Formula & Symmetry & System & Theory & Remark & Result \\
\hline
monoclinic Ge$_{3}$SiC & Cm & phosphorus replacing carbon (next to 3 Ge and 1 Si), on 1 of 6 sublattice sites & HSE12 & - & near-Fermi-level density of states (DOS, window half-width ≈ 0.4 eV) 0.084 states/eV per atom \\
tetragonal ordered In$_{0.25}$Ga$_{0.5}$Al$_{0.25}$As & P-42m & tin replacing indium, on 1 of 4 sublattice sites & HSE06 hybrid DFT & - & calculated width of the largest electronic gap close to E$_{F}$ 1.122 eV; calculated electronic gap between occupied and empty levels 0.000 eV \\
tetragonal SrNb$_{7}$O$_{9}$ & P4/mmm & neutral oxygen vacancy (site 2 of 4), 34-atom simulation cell & optB88-vdW & - & near-Fermi-level density of states (DOS, window half-width ≈ 0.4 eV) 0.341 states/eV per atom \\
triclinic CuHgF$_{5}$ & P-1 & aluminum replacing mercury, on 1 of 4 sublattice sites & MN15 & doubtful & calculated width of the largest electronic gap close to E$_{F}$ 2.109 eV; calculated electronic gap between occupied and empty levels 2.109 eV \\
monoclinic GaAlSSe$_{2}$ & Cc & neutral selenium vacancy (next to 2 Al and 1 Ga), 30-atom host supercell, chemical potentials taken from the elemental phases & r2SCAN+D3(BJ) & doubtful: it includes the strain energy of another functional's geometry & energy of formation 3.63 eV \\
Ca4YIn5 & P4/mmm & - & DFT (PBEsol) & - & wavenumber of the lowest-lying optical phonon at the Brillouin zone centre (negative if imaginary) 47.03 1/cm \\
cubic Mn$_{2}$FeGa (110) surface & F-43m & 4.0 Å thick & DFT (PBEsol) & - & near-Fermi-level density of states (DOS, window half-width ≈ 0.2 eV) 1.465 states/eV per atom; spin polarization around the Fermi energy -13.81 %; maximum local spin moment 2.885 Bohr magnetons \\
monoclinic Ca$_{5}$N$_{2}$Se$_{2}$ & C2/m & - & vdW-DF3-opt2 & - & volume per atom 21.5 Å³/atom \\
tetragonal Cd$_{2}$GeSe$_{4}$ (101) surface & I-42m & 10.5 Å thick & HSE06 hybrid DFT & - & surface energy 0.23 J/m^2 \\
cubic Ba$_{2}$ZrGeO$_{6}$ & Fm-3m & neutral germanium vacancy, 40-atom simulation cell & r2SCAN meta-GGA & - & average displacement of first-nearest-neighbor atoms away from the defect site 0.140 Å; max. displacement of host atoms 0.140 Å \\
trigonal Ta$_{2}$Nb$_{2}$CN (11-20) surface & P3m1 & 9.3 Å thick & DFT (PBEsol) & - & calculated band gap 0.00 eV \\
monoclinic CaMn$_{2}$Bi$_{2}$ & P2$_{1}$/m & - & DFT (PBEsol) & not the ground state & total magnetic moment per atom 1.35 Bohr magnetons per atom \\
tetragonal YHfSb & P4/nmm & neutral interstitial hydrogen, 24-atom simulation cell & r2SCAN meta-GGA & - & max. displacement of host atoms 0.074 Å \\
tetragonal Cu₆NbWTe₈ & No. 115 & neutral Te-on-Cu antisite (site 2 of 3), 32-atom cell, from the pure elements & DFT (PBEsol) & - & energy of formation 1.78 eV \\
tetragonal ScNi$_{5}$Al$_{4}$ & P4/mmm & - & r2SCAN meta-GGA & - & near-Fermi-level density of states (DOS, window half-width ≈ 0.4 eV) 0.473 states/eV per atom \\
cubic InTe & Fm-3m & - & LAK & doubtful: the k-mesh, or the interpolation on it, may be too coarse & near-Fermi-level density of states (DOS, window half-width ≈ 0.4 eV) 0.475 states/eV per atom \\
hexagonal Sr$_{4}$OCl$_{6}$ & P6$_{3}$mc & neutral interstitial helium, 44-atom host supercell, chemical potentials taken from the elemental phases & r2SCAN meta-GGA & - & energy of formation 0.14 eV \\
orthorhombic ordered CdS$_{0.4}$Se$_{0.6}$ (100) surface & Imm2 & 6.3 Å thick & DFT (PBEsol) & - & surface energy 0.40 J/m^2 \\
monoclinic ordered InP$_{0.375}$As$_{0.125}$Sb$_{0.5}$ & Pm & neutral indium vacancy (site 3 of 8), 32-atom host supercell, chemical potentials taken from the elemental phases & r2SCAN meta-GGA & - & energy of formation 3.13 eV \\
NbB4 & C2/m & - & DFT (PBEsol) & - & near-Fermi-level density of states (DOS, window half-width ≈ 0.4 eV) 0.280 states/eV per atom; Voigt–Reuss–Hill shear modulus 199.3 GPa; isotropic Young's modulus in the Voigt–Reuss–Hill (VRH) scheme 474.4 GPa; Poisson's ratio (Voigt–Reuss–Hill average) 0.190; longitudinal wave speed c$_{L}$ in a polycrystal 10.16 km/s; polycrystalline shear wave velocity 6.286 km/s \\
CaGe2O5 & P-1 & - & PBEsol0 & - & calculated width of the largest electronic gap close to E$_{F}$ 5.289 eV; calculated electronic gap between occupied and empty levels 5.289 eV \\
tetragonal NiRu$_{8}$ & I4/mmm & - & DFT (PBEsol) & - & formation energy from the elements 0.11 eV atom⁻¹ \\
tetragonal CaY$_{8}$ & I4/mmm & - & PET-MAD-S 1.6 (machine-learned potential) & - & bulk modulus 33 GPa \\
rhombohedral SrNiSi$_{2}$ (10-10) surface & R-3m & 5.6 Å thick & HSE06 hybrid DFT & - & calculated band gap 0.00 eV \\